DFT results

| formula | symmetry | system | method | remark | formation energy [eV] |
|---|---|---|---|---|---|
| orthorhombic Ca3PdGe3 | No. 63 | neutral native germanium interstitial, 28-site supercell, all Δμ = 0 relative to the elemental phases | r2SCAN+D3(BJ) | doubtful: it includes the strain energy of another functional's geometry | 1.06 |
| Sc3Ni8In | P3m1 | neutral Sc vacancy (next to 12 Ni and 4 Sc), 36-atom cell, from the pure elements | r2SCAN+rVV10 | - | 2.75 |
| tetragonal K2NaTiOF5 | No. 107 | neutral sodium-on-potassium antisite defect, 30-site supercell, all Δμ = 0 relative to the elemental phases | AM05 | doubtful: it includes the strain energy of another functional's geometry | 0.59 |
| tetragonal NbRhCoGa | No. 119 | neutral cobalt-on-niobium antisite defect, 32-site supercell, all Δμ = 0 relative to the elemental phases | PBEsol | - | 1.22 |
| trigonal ordered Mg0.25Zn0.75S0.25Se0.75 | No. 156 | neutral lithium at an interstitial site, 32-site supercell, all Δμ = 0 relative to the elemental phases | MACE-MPA-0 (machine-learned potential) | - | -0.45 |
| Ca4Sb2S | I-42d | neutral Ca interstitial, 28-atom cell, from the pure elements | MACE-MPA-0 (machine-learned potential) | - | 2.33 |
| trigonal CdZn2S2Te | No. 156 | neutral missing tellurium atom, 24-site supercell, all Δμ = 0 relative to the elemental phases | LDA | doubtful: it includes the strain energy of another functional's geometry | 3.64 |
| orthorhombic CaAl2S2Se2 | No. 66 | neutral missing selenium atom, 56-site supercell, all Δμ = 0 relative to the elemental phases | r²SCAN | - | 3.65 |
| monoclinic Mg3InAlN4 | No. 9 | neutral missing nitrogen atom (next to 1 Al, 1 In and 4 Mg), 36-site supercell, all Δμ = 0 relative to the elemental phases | r²SCAN | - | 2.77 |
| InGa4NAs4 | Cm | neutral As-on-Ga antisite (site 4 of 4), 30-atom cell, from the pure elements | AM05 | doubtful: it includes the strain energy of another functional's geometry | 2.13 |
| cubic AgCu4Sn | No. 216 | neutral missing silver atom, 24-site supercell, all Δμ = 0 relative to the elemental phases | r²SCAN | - | 0.73 |
| tetragonal ordered Cd0.125Hg0.75Zn0.125S | No. 111 | neutral missing sulfur atom (next to 3 Hg and 1 Zn), 32-site supercell, all Δμ = 0 relative to the elemental phases | MACE-MPA-0 (machine-learned potential) | - | 1.52 |
| Ca2PdIn | P4/mmm | neutral H interstitial, 32-atom cell, from the pure elements | HSE06 | doubtful: it includes the strain energy of another functional's geometry | -0.35 |
| rhombohedral LiScC2O6 | No. 148 | neutral missing carbon atom, 30-site supercell, all Δμ = 0 relative to the elemental phases | r2SCAN+D3(BJ) | doubtful: it includes the strain energy of another functional's geometry | 7.79 |
| tetragonal Mg4Sc5Au | No. 123 | neutral missing gold atom, 40-site supercell, all Δμ = 0 relative to the elemental phases | SOGGA | doubtful: it includes the strain energy of another functional's geometry | 2.67 |
| tetragonal CaZn4Si3 | No. 123 | neutral native calcium interstitial, 32-site supercell, all Δμ = 0 relative to the elemental phases | PET-OMat-S (machine-learned potential) | - | 0.65 |
| tetragonal Ca2Pt3AuGe4 | No. 115 | neutral native gold interstitial, 30-site supercell, all Δμ = 0 relative to the elemental phases | HSE06 | doubtful: it includes the strain energy of another functional's geometry | 1.76 |
| NbMoNi2Al4 | P-4m2 | neutral Al-on-Ni antisite, 32-atom cell, from the pure elements | HSE06 | doubtful: it includes the strain energy of another functional's geometry | -1.10 |
| tetragonal Pd12AuIn3 | No. 123 | neutral missing palladium atom (site 5 of 5), 32-site supercell, all Δμ = 0 relative to the elemental phases | PBEsol | - | 1.21 |
| trigonal ordered TaMoSe2.5Te1.5 | No. 156 | neutral missing selenium atom (site 2 of 5), 36-site supercell, all Δμ = 0 relative to the elemental phases | r²SCAN | doubtful: it includes the strain energy of another functional's geometry | 3.21 |
| tetragonal BeCu2GeTe4 | No. 82 | neutral native germanium interstitial, 40-site supercell, all Δμ = 0 relative to the elemental phases | r²SCAN | - | 2.14 |
| MoSi3C4 | P1 | neutral C vacancy (site 2 of 4), 32-atom cell, from the pure elements | PBEsol | - | 1.29 |
| orthorhombic Hf2Ga2Al | No. 43 | neutral gallium-on-aluminum antisite defect, 30-site supercell, all Δμ = 0 relative to the elemental phases | r2SCAN+rVV10 | - | 0.01 |
| monoclinic Ga5AlSb6 | No. 6 | neutral gallium-on-antimony antisite defect (site 3 of 6), 24-site supercell, all Δμ = 0 relative to the elemental phases | PBEsol | - | 1.25 |